First-principles data

Within DFT (r2SCAN), an ordered alloy with Rh substituting for 1 of 16 Cu atoms in Cu in Fm-3m, No. 225 (neutral Im-3m Cu15Rh cell, [110] uniaxial tensile loading, all other stresses relaxed to zero) is found to have a spacing of the Cu-Cu neighbours stretched most by the load at 8.8% strain in tension of 2.794 angstrom and a spacing of the Cu-Cu neighbours stretched most by the load at 10% strain in tension of 2.835 angstrom.